DFT results

hexagonal ruthenium [No. 194], Mo-F pair (Mo on Ru's site and F off-centre on a vacant Ru site), 96-site supercell, 3.54 Å apart, on lattice sites 4.27 Å apart, sharing 3 host neighbours, F beside 3 Ru
functional: r²SCAN
excess relaxation volume of the pair over the two separated defects combined: 0.0 Å³
largest shift in position of any host atom: 0.06 angstrom
Bader charge on Mo: 0.81 e
minimum Mo-Ru distance: 2.65 angstrom
off-center displacement of Mo: 0.01 angstrom
Bader charge on F: -0.67 e

cubic molybdenum [No. 229], Si-H pair (Si on Mo's site and interstitial H), 108-site supercell, 3.62 Å apart, sharing 1 host neighbour, H beside 4 Mo
functional: r²SCAN
excess relaxation volume of the pair over the two separated defects combined: 0.0 Å³
largest shift in position of any host atom: 0.08 angstrom
Bader charge on Si: -0.54 e
minimum Si-Mo distance: 2.73 angstrom
off-center displacement of Si: 0.01 angstrom
Bader charge on H: -0.52 e